crystal & space group & case & method & volumetric strain [%] \\
\hline
ordered Cd0.25Hg0.25Zn0.5Se & #156 & pressure: 2 GPa & DFT-HSE06 & -3.365 \\
ordered Ge0.75Si0.25 & #115 & pressure: 2 GPa & DFT-PBEsol & -2.456 \\
PtN2O2 & #166 & pressure: 2 GPa & HSE06+D3 & -6.190 \\
Sc4S & #166 & pressure: 0.5 GPa & DFT-r2SCAN & -0.775 \\